DFT results

According to r²SCAN+rVV10, Cs4USe5 (I4) has a closest U–Se contact distance of 2.62 angstrom and a closest Cs–Se contact distance of 3.49 angstrom.
At the r²SCAN+rVV10 level, Ba2CuZrTe5 (Cmc21) shows a closest Cu–Te contact distance of 2.58 angstrom, a closest Zr–Te contact distance of 2.89 angstrom and a closest Ba–Te contact distance of 3.37 angstrom.
According to r²SCAN, La5Ge2As (I4/mcm) has a first-neighbor distance r(Ge–Ge) of 2.96 angstrom, a closest La–Ge contact distance of 3.10 angstrom and a closest La–As contact distance of 3.34 angstrom.
At the r²SCAN level, Ba2Mg2Ag (C2/c) shows a closest Mg–Ag contact distance of 2.83 angstrom and a closest Ba–Ag contact distance of 3.55 angstrom.
At the r²SCAN level, Y3Ni7Al2 (R-3m) shows a closest Ni–Al contact distance of 2.42 angstrom, a first-neighbor distance r(Ni–Ni) of 2.48 angstrom, a closest Y–Ni contact distance of 2.91 angstrom and a closest Y–Al contact distance of 2.96 angstrom.
According to r²SCAN, Li2TlSb (Fm-3m) has a closest Li–Sb contact distance of 3.05 angstrom and a closest Li–Tl contact distance of 3.05 angstrom.
At the r²SCAN level, ScV2Pt9 (P4/mmm) shows a closest V–Pt contact distance of 2.74 angstrom, a first-neighbor distance r(Pt–Pt) of 2.75 angstrom and a closest Sc–Pt contact distance of 2.77 angstrom.
At the r²SCAN level, Zr6GaSn2 (P-62m) shows a closest Zr–Ga contact distance of 2.72 angstrom and a closest Zr–Sn contact distance of 2.97 angstrom.
According to r²SCAN+rVV10, BiCu3O2(SeO3)2I (Pmmn) has a closest Se–O contact distance of 1.69 angstrom, a closest Cu–O contact distance of 1.94 angstrom, a closest Bi–O contact distance of 2.27 angstrom and a closest Cu–I contact distance of 3.14 angstrom.
At the r²SCAN+rVV10 level, US4Cl (P-1) shows a first-neighbor distance r(S–S) of 2.03 angstrom, a closest U–S contact distance of 2.69 angstrom and a closest U–Cl contact distance of 2.89 angstrom.
According to r²SCAN+rVV10, AgI-IV has a closest Ag–I contact distance of 2.89 angstrom.
At the r²SCAN level, Rh2CuZn8 (Immm) shows a closest Cu–Zn contact distance of 2.40 angstrom, a first-neighbor distance r(Zn–Zn) of 2.53 angstrom and a closest Rh–Zn contact distance of 2.54 angstrom.